Simulation summary

bismuth gallium telluride Bi3GaTe6 [R3m]; HSE06+D3; net magnetization: 0.0 μB per atom
yttrium thorium arsenide Y4ThAs5 [I4/m]; r²SCAN; line resistivity at 8 nm linewidth and 300 K (square cross-section, r2SCAN): 42.5 micro-ohm cm
CaMg3(CO3)4 [R-3]; an optimally tuned hybrid (PBE-based); tuned fraction of short-range exact exchange: 36.8 %; Wannier function spread (tuning orbital): 1.63 Å²
GdAu [Cmcm]; r²SCAN; heat of formation: -0.9 eV/atom
Hf5NbC6 [C2/m], (131) surface; r²SCAN; surface energy σ: 1.8 J/m^2
Cd2GeSe4 (101) surface [I-42m]; r²SCAN; ionization potential: 6.1 eV
beta-SiC (110) surface; r2SCAN+rVV10; surface energy σ: 3.4 J/m^2 [experimental value: SiC (phase not stated): mean surface energy 2.8 J/m² (ceramic)]
gallium telluride Ga7Te10 [R32]; DD-RSH-CAM with spin-orbit coupling; calculated energy band gap: 1.6 eV
calcium tin oxide Ca2Sn3O8 [C2/m], temperature: 300, grain: 20, mass of: Sn, mass: 47.9; Boltzmann equation in PET-MAD, on a structure that the potential relaxed and DFT didn't, with Sn's mass set to 47.9; mean phonon thermal conductivity for 20 nm grains at 300 K from the Boltzmann transport equation with a machine-learned interatomic potential and a modified mass for one atomic species: 4.26 W/m-K
CaSi7N10 [Pc]; r2SCAN+rVV10; average volume per atom: 12 Å^3/atom
YbPd3 [Pm-3m]; r²SCAN (remark: the magnetic order is undecided); largest local moment: 0.62 μ_B; magnetic polarization J: 0.00 T; magnitude of the spin polarization at the Fermi level: 0.00 %; ferromagnetic stabilization energy relative to the lowest competing magnetic order: -2 meV per magnetic atom
hafnium niobium carbide Hf2NbC3 [P-3m1]; r²SCAN; ρ_ph(300 K) along the best-conducting direction (r2SCAN): 26.19 micro-ohm cm
tau-AlMn [P4/mmm]; r2SCAN, from the optical spectrum; Drude plasma frequency: 4.11 eV
ordered Au2Se2.5S0.5 [Pmmn]; r²SCAN; average volume per atom: 23 Å^3/atom
V4W3Al [Pmmm], wavelength: 633, thickness: 10; GGA-PBEsol; smallest eigenvalue of the plasma frequency tensor: 3.08 eV; second-largest principal plasma energy ħω_p as a fraction of the largest: 0.77; spectral reflectance at 633 nm: 62 %; plasmonic figure of merit −ε′/ε″ at 633 nm: 0.17; L* colour parameter: 81; red–green coordinate a*: 1
silver mercury aluminum selenide AgHg2AlSe4 [I-4]; HSE; net magnetization: 0.0 μB per atom